HSE06 gives the neutral Nb self-interstitial (Nb_{i}) in trigonal Ti2NbSi2C5 [P3m1, No. 156] (30-atom host supercell, chemical potentials taken from the elemental phases) (remark: doubtful: it includes the strain energy of another functional's geometry) a formation energy of -0.94 eV.